reaction RuCp2* → Ru(Cp)* + (Cp)* on Ru(0001) precovered with 7.5 NH per nm², A = 1.59 nm²
functional: rev-vdW-DF2
remark: this method missed its lab check on clean surfaces' barriers; the barrier may be too high, as the path starts above the reactants' lowest state; DFT didn't follow the whole path
activation energy (E_a) relative to the adsorbed reactant state: 1.89 eV
transition-state energy referenced to the vapour-phase reactant: 1.10 eV

reaction MoO(acac)2(OH)* → MoO(acac)2* + OH* on Mo(110), acac: acetylacetonate
functional: r2SCAN+rVV10//rev-vdW-DF2
remark: the same calculation in rev-vdW-DF2 missed its lab check
activation energy (E_a) relative to the adsorbed reactant state: 0.82 eV